Computed values

Q: What does MACE-MPA-0 (machine-learned potential) give for Bi3Sb5 in R3m?
A: The compression modulus is 33 GPa.

Q: What does EAM (force field) give for PtAu intermetallic in P-6m2 (remark: without LO-TO splitting)?
A: The ω_max(Γ) is 138 cm-1.

Task: estimate the PBEsol result for KLaHfNbO6 in F-43m (P = 4.5 GPa).
Answer: mean density of states in a window of roughly ±0.2 eV centred on EF 0.237 states/eV per atom

Task: estimate the PBE result for defect chalcopyrite ZnGa2Se4 in I-4 (+3% biaxial strain in the (001) plane).
Answer: εzz (z normal to the (001) plane) -2.871 %

Task: estimate the SevenNet-l3i5 (machine-learned potential) result for NbTiN2 (niobium titanium nitride) in P-6.
Answer: Voigt–Reuss–Hill shear modulus 99.25 GPa, modulus of elasticity (Hill average) 259.8 GPa, C11 321.2 GPa, C12 193.0 GPa, C13 121.9 GPa and C33 542.1 GPa

Q: What does r2SCAN+SOC give for TaW7 in Cmmm (remark: doubtful: it includes the strain energy of another functional's geometry)?
A: The formation energy is -0.03 eV/atom.

Q: What does PET-OMat-S (machine-learned potential) give for manganese diboride (MnB2) in P6/mmm ((0001) biaxial strain, ε = -1.6%)?
A: The total energy per atom referenced to zero strain is 8.578 meV atom⁻¹ and the avg. in-plane stress (+ = tension) is -11.36 GPa.

Q: What does PBE give for W3Nb2 intermetallic in Fmmm (lattice parameters set to W3Mo2 values)?
A: The mean nearest-neighbour distance is 2.720 Å and the average distance from the Nb site to its 8 nearest neighbors is 2.775 Å.

Q: What does PET-MAD-S 1.6 (machine-learned potential) give for 10H-zinc sulphide ((10-10) biaxial strain, ε = +1.6%)?
A: The total energy per atom referenced to zero strain is 4.274 meV atom⁻¹ and the avg. in-plane stress (+ = tension) is 2.127 GPa.

Task: estimate the WC result for ordered NbAs0.5P0.5 in Imm2 ((001) biaxial strain, ε = +0.8%) (remark: doubtful).
Answer: mean density of states in a window of roughly ±0.2 eV centred on EF 0.170 states/eV per atom and Fermi-surface average of vF 3.181 10⁵ m/s

Task: estimate the r2SCAN result for Pb3ZnTe4 in R-3m (at 6 GPa).
Answer: average volume per atom 28.6 A^3/atom

Task: estimate the MACE-MPA-0 (machine-learned potential) result for LuBiO3 in I4/mcm.
Answer: lowest Γ-point phonon frequency excluding acoustic modes (imaginary reported as negative) -307.6 cm-1

Task: estimate the PBE result for Mg3ZnF8 in Imm2.
Answer: formation energy -3.27 eV/atom

Task: estimate the SCAN result for ordered Y3Al0.5Ga0.5N4 in C2/m.
Answer: calculated band-gap energy 0.97 eV

Task: estimate the LDA result for ditantalum silicide (Ta2Si) in I4/mcm ((100) plane strained biaxially by +2%, remaining dimensions unchanged) (remark: without LO-TO splitting).
Answer: ω_max(Γ) 405 cm-1

Task: estimate the rigid-ion Morse (force field) result for Ba2ZrSnO6 in P4/mmm.
Answer: lowest Γ-point phonon frequency excluding acoustic modes (imaginary reported as negative) 96.55 cm-1